Computed values

formula  symmetry  system  theory  remark  result
CsTl3Cd2Ti2O8  P-4  -  BEEF-vdW  -  onset of strong absorption (10 per μm) 2.908 eV; reflectance at 589 nm 17.00 %; refractive index at 589 nm 2.403; extinction coefficient at 589 nm 0.000; refractive index at 193 nm 1.949; extinction coefficient at 193 nm 1.444
ordered Mg0.5Hg0.5I  R-3m  (11-20) slab, 8.2 Å thick film  DFT (LDA)  doubtful: the cells may differ in a second way, such as a distortion that only some of them made, so their differences needn't come from the stated change  electron affinity 3.33 eV
GaAg3  Pm-3m  -  PET-MAD-S 1.6 (machine-learned potential)  -  volume 17.0 Å³ per atom
YLuCl3F3  Fmm2  -  DFT (r2SCAN)  doubtful: the cell and its end members may not have kept one structure  energy of mixing from YLuF6 and YLuCl6 in the Fm-3m structure 0.808 meV/atom
MgCdTe2  Pmn21  (110) surface, 11.9 Å film  hybrid DFT (HSE06)  -  mean distance to the nearest neighbour 2.757 Å; distance between the film's outermost nuclei 9.831 Å; shortest distance between two atoms 2.675 Å
HfZr2TiN4  I-4m2  neutral N vacancy (next to 2 Hf, 1 Ti and 3 Zr), 32-atom cell, from the pure elements  DFT (r2SCAN)  -  formation energy 3.67 eV
Mg4Au3Cu  R-3m  neutral point defect V_Cu, pure-element reservoirs, 32-atom supercell  PET-OMat-S (machine-learned potential)  -  formation energy 0.09 eV
FeB (iron monoboride)  Cmcm  point defect As_Fe, 1-in-12 replacement  DFT (r2SCAN)  -  lattice constant a 2.940 Å; lattice constant b 7.628 Å; lattice constant c 2.951 Å; mean distance from the doped site to its 7 nearest neighbours 2.308 Å; change in volume per atom 2.653 %
Mg3La3Cu3As2P4  Cm  -  hybrid DFT (HSE06)  -  formation energy -1.06 eV per atom
BiS2  C2/m  Sb substituting for Bi (site 1 of 2), 1 in 12  r²SCAN+rVV10  doubtful: it includes the strain energy of another functional's geometry  substitution energy 0.36 eV
pyrite-type palladium diselenide  -  -  HSE12  -  density of states within about 0.4 eV of the Fermi level 0.413 states/eV per atom
6H-BaFeO3  -  point defect Mn_Fe (site 2 of 2), 1-in-6 replacement  optB88-vdW  -  density of states within about 0.4 eV of the Fermi level 0.310 states/eV per atom; spin polarisation near the Fermi level -8.57 %; net spin moment of the cell 21.11 μB; largest spin moment on one atom 3.676 μB
PdGeBi  C2/m  (100) slab, 8.8 Å thick film  HISS  -  work function 4.45 eV
In2Al2N3P  Pm  neutral point defect V_P (next to 1 Al and 3 In), pure-element reservoirs, 32-atom supercell  DFT (LDA)  doubtful: it includes the strain energy of another functional's geometry  formation energy 0.37 eV
ordered Mo0.25W0.75Pt2  C2/m  -  DFT (r2SCAN)  -  mean distance from W to its 12 nearest neighbours 2.776 Å; mean distance from Mo to its 12 nearest neighbours 2.777 Å
KLiZnTe2  I-4m2  neutral point defect V_K, calculated in a cell of 25 atoms  hybrid DFT (HSE06)  -  calculated widest gap near the Fermi level 2.384 eV; calculated gap between filled and empty levels 0.000 eV
Cu2GeS3 (copper germanium sulfide)  Imm2  point defect N_S (next to 3 Cu and 1 Ge), 1-in-15 replacement  DFT (LDA)  -  density of states within about 0.4 eV of the Fermi level 0.212 states/eV per atom
FeCuBi2O6  R3  -  DFT-PBEsol  not the ground state  calculated gap between filled and empty levels 0.043 eV
SrMg5P4  P-3m1  -  hybrid DFT (HSE06)  -  lattice constant a 4.219 Å; lattice constant c 13.76 Å; density 2.607 g/cm³; mean distance to the nearest neighbour 2.642 Å; shortest distance between two atoms 2.553 Å
TaSn2S3Se3  P3m1  -  r²SCAN+D3(BJ)  -  density of states within about 0.4 eV of the Fermi level 0.232 states/eV per atom
Pt4Cu  I4/m  (110) slab, 8.6 Å thick film  DFT (r2SCAN)  -  surface energy 2.27 J/m²
MgHfZn  P4/nmm  (100) slab, 9.6 Å thick film  rev-vdW-DF2  -  density of states within about 0.2 eV of the Fermi level 0.664 states/eV per atom
ordered Ga0.75Al0.25P0.75Sb0.25  R3m  neutral point defect P_Ga (next to 4 P), pure-element reservoirs, 32-atom supercell  vdW-DF2  doubtful: it includes the strain energy of another functional's geometry  formation energy 2.34 eV
Cs2Se  -  (010) film, about 10 Å thick, with Rb for the outermost Cs  MS-B86bl  -  calculated band gap 1.84 eV